{"formula": "AlGaO3", "sg": "R3c", "case": "(11-20) surface, 9.7 Å film", "xc": "PBE+D4", "electron affinity (EA) [eV]": 4.58}
{"formula": "tetragonal Sc2Ni2Sn", "sg": "P4/mbm", "case": "neutral Sn vacancy defect, 30-atom cell, chemical potentials of the pure elements", "xc": "r2SCAN", "remark": "doubtful: it includes the strain energy of another functional's geometry", "formation energy E_f [eV]": 2.82}
{"formula": "hexagonal-diamond germanium(0001) surface", "case": "film thickness: 6.6 Å, termination: H", "xc": "r2SCAN", "IP [eV]": 4.59}
{"formula": "RuO2 (ruthenium dioxide)", "case": "(100)-cut slab, approximately 11 Å thick", "xc": "PBE", "vacuum work function [eV]": 5.72}
{"formula": "Cd4TeSe3", "sg": "P-43m", "xc": "bond-order (force field)", "Debye temperature from elastic constants [K]": 181.6}
{"formula": "orthorhombic CoPdNiSi6", "sg": "Imm2", "xc": "MACE-MPA-0 (machine-learned potential)", "heat of formation [eV atom⁻¹]": -0.34}
{"formula": "orthorhombic WMo3Te8", "sg": "Pmm2", "xc": "rev-vdW-DF2", "remark": "doubtful", "directionally averaged hole effective mass (harmonic mean) [m0]": 1.518}
{"formula": "monoclinic RuNiSi2(100) surface", "sg": "P2_1", "case": "13.7 Å thick film", "xc": "PBEsol", "average nearest-neighbor distance [Å]": 2.342, "separation of the film's two opposite outermost atomic planes [Å]": 12.60, "shortest interatomic distance d_min [Å]": 2.292}
{"formula": "monoclinic Y2ScNbO7(010) surface", "sg": "Cm", "case": "4.8 Å thick film", "xc": "PBE", "specific surface energy [J/m^2]": 1.22}
{"formula": "CsCl-type HfCo(110) surface", "case": "6.6 Å thick film", "xc": "PBEsol", "remark": "doubtful", "total magnetic moment per atom [μB per atom]": 0.00}
{"formula": "Ta5NbN6", "sg": "Cm", "case": "Zr substituting for Ta (site 4 of 4), 1 in 10", "xc": "r²SCAN+rVV10", "density of electronic states g(E) within roughly 0.4 eV on either side of the Fermi level [states/eV per atom]": 0.090}
{"formula": "rhombohedral RbKSn2O3", "sg": "R-3m", "xc": "PBE", "stiffness matrix element C33 [GPa]": 42.44, "stiffness matrix element C44 [GPa]": 9.30, "highest phonon frequency at q = 0 for the cell used in the calculation [cm⁻¹]": 644.0, "isotropic Poisson ratio (VRH)": 0.223, "longitudinal wave speed cL in a polycrystal [km/s]": 3.490, "S-wave velocity of the polycrystalline material [km/s]": 2.084}
{"formula": "Ti2NbVN4", "sg": "Pmmm", "xc": "r2SCAN", "heat of formation [eV atom⁻¹]": -1.56}
{"formula": "Y2O3", "sg": "R-3c", "case": "(0001) surface, 7.5 Å film", "xc": "LDA", "IP [eV]": 4.51}
{"formula": "monoclinic Mg2Zn2SSeTe2", "sg": "Pm", "xc": "GLLB-SC", "me* [m0]": 0.21}
{"formula": "monoclinic Al4GeO8(001) surface", "sg": "C2/m", "case": "22.7 Å thick film", "xc": "rigid-ion Morse (force field)", "specific surface energy [J/m^2]": 2.42}
{"formula": "Sc2GaAlN4", "sg": "P4/mmm", "case": "(110) surface, 4.3 Å film", "xc": "SCAN", "remark": "doubtful: it includes the strain energy of another functional's geometry", "specific surface energy [J/m^2]": 1.12}
{"formula": "GeAs", "sg": "P4/mmm", "xc": "PBE", "density of electronic states g(E) within roughly 0.4 eV on either side of the Fermi level [states/eV per atom]": 0.416, "enthalpy of mixing ΔH_mix with respect to pure Pm-3m germanium and Pm-3m arsenic [meV/atom]": -53.58}
{"formula": "ScSbSeSTe", "case": "2D slab", "xc": "LDA", "remark": "doubtful: it includes the strain energy of another functional's geometry", "mixing enthalpy ΔH_mix with respect to ScSbSe2Te and ScSbS2Te in the same 2D structure [meV/atom]": -0.173}
{"formula": "monoclinic Ta2NbAl9(100) surface", "sg": "C2/m", "case": "20.4 Å thick film", "xc": "LDA", "density of electronic states g(E) within roughly 0.2 eV on either side of the Fermi level [states/eV per atom]": 0.342}
{"formula": "trigonal SnSi5C6", "sg": "P3m1", "case": "neutral Si on the Sn site, 48-atom cell, chemical potentials of the pure elements", "xc": "PET-OMAD-S (machine-learned potential)", "formation energy E_f [eV]": -3.21}
{"formula": "CdHgZn2P2BrCl", "sg": "Cm", "xc": "PBEsol", "ρ [g/cm^3]": 5.136, "average nearest-neighbor distance [Å]": 2.407, "unit cell dimension a [Å]": 11.32, "lattice parameter b [Å]": 8.155, "unit-cell parameter c [Å]": 10.36, "interaxial angle β in the conventional cell [degrees]": 122.9}
{"formula": "tetragonal Mg2Ni(101) surface", "sg": "I4/mcm", "case": "5.9 Å thick film", "xc": "MACE-MPA-0 (machine-learned potential)", "specific surface energy [J/m^2]": 0.98}
{"formula": "theta-alumina(110) surface", "case": "8.6 Å thick film", "xc": "PBE+D3(BJ)", "IP [eV]": 6.43}